DFT results

harmonic transition-state theory on r2SCAN+rVV10//rev-vdW-DF2 predicts that Ti(CH<sub>3</sub>)Cl<sub>3</sub>(ads) + AlH<sub>3</sub>(ads) → Ti(CH<sub>3</sub>)Cl<sub>2</sub>(ads) + AlH<sub>3</sub>Cl(ads) on Al-terminated γ-TiAl(110) (remark: the same calculation in rev-vdW-DF2 missed its lab check on barriers; a bond is so stretched that an adsorbate may be little more than its pieces; the energy of spin polarization is rev-vdW-DF2's; the slab's lower magnetic state isn't used) has a log10 of the backward rate constant in s⁻¹ (300 °C, per site at unit coverages) of 0.4.

PBE0-D3(BJ)//ωB97X-D3(BJ) predicts that the gas-phase ion-pair formation e⁻ + AlBr3(thf) → AlBr3⁻ + THF⁺ + e⁻ (thf: tetrahydrofuran) (remark: not checked against measurements) has a thermochemical threshold energy at 0 K of 8.94 eV.